{"formula": "bare W(110)", "case": "reaction HfCp(NMe2)3 → Hf(C5H5)(NMe2)2* + NMe2* (HfCp(NMe2)3 = (cyclopentadienyl)tris(dimethylamido)hafnium) at a full inhibitor layer of butyltrihydroxysilane (bound by Si(nBu)(OH)3 → SiC4H11O3* + ½ H2; 5.4 per nm²), less one molecule per cell,, 1.48 nm² cell", "xc": "r²SCAN+rVV10", "remark": "not checked against measurements; from a constrained structure, not a true saddle; the reference layer relaxed to a lower form", "apparent activation energy relative to the separated reactants [eV]": 7.92, "ETS − EIS, with the adsorbed state as initial state (IS) [eV]": 8.67, "ΔETS = ETS(with inhibitor) − ETS(without inhibitor), best site on each surface [eV]": 10.88}